Computed values

Calculations on the initial uptake of Mo(CO)6 after the inhibitor aniline (100 Pa; a layer with a one-molecule gap in each cell wherever it stays) on bare W(110) versus amorphous Si3N4 with 4.3 NH2 and 4.3 NH per nm² (precursor at 10 Pa) with transition-state theory on r²SCAN+rVV10 (no better than guessing on published processes) (remark: this method missed its lab check on sticking probabilities; first steps on ideal surfaces, not a film's selectivity; one patch of a glass that a learned potential made; the slab has a lower form; this approach missed its lab check on selectivity; uptake on W(110) may be too high) yield a base-10 logarithm of the uptake rate on W(110) relative to Si3N4 at 150 °C of 11.8, a base-10 logarithm of the uptake rate on W(110) relative to Si3N4 at 250 °C of 10.3 and a base-10 logarithm of the uptake rate on W(110) relative to Si3N4 at 350 °C of 9.3.